Simulation summary

α-cristobalite SiO2(101) with a single-silanol density of 4.9 nm⁻², reaction O-TaCl2(OH)2* + H2O → O-TaCl(OH)3* + HCl (co-reactant's ligand exchange; following O-H* + TaCl5 → O-TaCl4* + HCl and then O-TaCl4* + H2O → O-TaCl3(OH)* + HCl and then O-TaCl3(OH)* + H2O → O-TaCl2(OH)2* + HCl; the grafted Ta is bonded to one O and one OH of the surface), 1.63 nm² supercell by transition-state theory on RPBE//r2SCAN+rVV10 (remark: r2SCAN+rVV10 missed its lab check on barriers; the products lie above the transition state; the saddle may be that of another motion) => log10(k/s⁻¹) from the adsorbed state at 300 °C 10.0, log10(k/s⁻¹) from the adsorbed state at 400 °C 10.5
β-Si3N4(0001) with NH2 at 6.0 × 10¹⁴ cm⁻² and NH at 6.0 × 10¹⁴ cm⁻², reaction N-H* + GeH4 → N-GeH3* + H2 (first ligand exchange), 1.50 nm² supercell by transition-state theory on HSE06-D3(BJ)//r2SCAN+rVV10 with a CCSD(T) cluster correction (remark: r2SCAN+rVV10 missed its lab check on barriers) => log10(k/s⁻¹) from the adsorbed state at 300 °C -5.9, log10(k/s⁻¹) from the adsorbed state at 400 °C -3.4